First-principles data

At the bond-order (force field) level, trigonal ZnCd2Te3 (space group P3m1) (P3m1 order with 17% unlike pairs) shows an E_rel (reference: P3m1 ordering, 33% unlike pairs) of 1.408 meV per atom.

According to DFT-PBE, hexagonal Zn2CdSe3 (space group P63mc) has an E_rel (reference: P3m1 ordering, 33% unlike pairs) of 0.018 meV per atom.

At the GFN1-xTB (tight binding) level, SnSiGe2 (space group P3m1) (P3m1 order with 17% unlike pairs) shows an E_rel (reference: P3m1 ordering, 33% unlike pairs) of 12.20 meV per atom.

According to MS2, TaNbC (space group P3m1) (P3m1 order with 17% unlike pairs) (remark: doubtful: it includes the strain energy of another functional's geometry) has an E_rel (reference: P3m1 ordering, 33% unlike pairs) of 0.939 meV per atom.

At the DFT-PBE level, trigonal ordered Mg0.5Zn0.5O (space group P3m1) (P3m1 order with 17% unlike pairs) shows an E_rel (reference: P3m1 ordering, 33% unlike pairs) of 2.300 meV per atom.

According to DFT (LDA), Ga2AlN3 (space group P3m1) (P3m1 order with 17% unlike pairs) has an E_rel (reference: P3m1 ordering, 33% unlike pairs) of -1.029 meV per atom.

According to DFT-PBEsol, hexagonal Cd3SeTe2 (space group P63mc) has an E_rel (reference: P3m1 ordering, 33% unlike pairs) of -0.005 meV per atom.

According to PBE+D3(BJ), InGaAlP3 (space group P3m1) (P3m1 order with 17% unlike pairs) (remark: doubtful: it includes the strain energy of another functional's geometry) has an E_rel (reference: P3m1 ordering, 33% unlike pairs) of -0.461 meV per atom.